Q: What does PBE give for the potassium sodium chloride K₄NaCl₅ (C2/m) ((001) plane strained biaxially by -1%)?
A: The orientationally averaged effective hole mass (harmonic average) is 1.731 m_0, the strain energy per atom is 1.196 meV atom⁻¹ and the average of the two in-plane principal stresses (tension taken as positive) is -0.359 GPa.

Task: estimate the GLLB-SC result for a sheet of ScGeBiTe4.
Answer: orientationally averaged effective hole mass (harmonic average) 0.476 m_0

Q: What does GLLB-SC give for CdGa2PbO6 (R-3) (at 3 GPa) (remark: doubtful)?
A: The orientationally averaged effective hole mass (harmonic average) is 2.109 m_0.

Task: estimate the rVV10 result for ScBN₂ (Pmma).
Answer: orientationally averaged effective hole mass (harmonic average) 0.688 m_0

Q: What does PBE give for the lead zirconium titanium oxide Pb₂ZrTiO₆ (P4/mmm) (pressurized to 3 GPa)?
A: The orientationally averaged effective hole mass (harmonic average) is 0.453 m_0.

Task: estimate the MS2 result for Ga₃Al₃As₂Sb₄ (Cm).
Answer: orientationally averaged effective hole mass (harmonic average) 0.183 m_0

Q: What does PBE+SOC give for the tungsten oxide WO₃ (P4/nmm) ((100) plane strained biaxially by -1.5%) (remark: doubtful)?
A: The orientationally averaged effective hole mass (harmonic average) is 1.688 m_0.

Q: What does PBE give for the yttrium lutetium oxide YLuO₃ (P3m1) ((0001) plane strained biaxially by +3%)?
A: The orientationally averaged effective hole mass (harmonic average) is 0.911 m_0, the strain energy per atom is 19.53 meV atom⁻¹ and the average of the two in-plane principal stresses (tension taken as positive) is 7.555 GPa.

Q: What does SCAN give for the hafnium tin oxide Hf₂SnO₆ (P-3m1)?
A: The orientationally averaged effective hole mass (harmonic average) is 0.962 m_0.

Task: estimate the PBE result for α-Ga₄GeO₈ (pressurized to 12 GPa) (remark: doubtful).
Answer: orientationally averaged effective hole mass (harmonic average) 3.810 m_0

Q: What does PBEsol give for the strontium hafnium titanium oxide Sr₃HfTi₂O₉ (Cmmm) ((001) plane strained biaxially by -1%) (remark: doubtful)?
A: The orientationally averaged effective hole mass (harmonic average) is 1.204 m_0.

Task: estimate the optB88-vdW result for the yttrium aluminum nitride Y₄AlN₅ (R-3m).
Answer: orientationally averaged effective hole mass (harmonic average) 0.404 m_0

Q: What does PBEsol give for the indium gallium phosphide InGa₅P₆ (R3)?
A: The orientationally averaged effective hole mass (harmonic average) is 0.243 m_0.

Task: estimate the r²SCAN result for KBiHf2O6 (Amm2).
Answer: orientationally averaged effective hole mass (harmonic average) 1.756 m_0

Q: What does LDA give for Al₂PAs (R3m)?
A: The orientationally averaged effective hole mass (harmonic average) is 0.280 m_0, the polycrystalline shear modulus in the Voigt-Reuss-Hill approximation is 44.08 GPa, the Hill-averaged Young's modulus is 112.3 GPa, the c11 is 150.2 GPa and the c12 is 53.74 GPa.

Q: What does PBE give for Sr2TiSnO6 (Fm-3m) (+3% uniaxial strain along [110], other dimensions held)?
A: The orientationally averaged effective hole mass (harmonic average) is 1.157 m_0.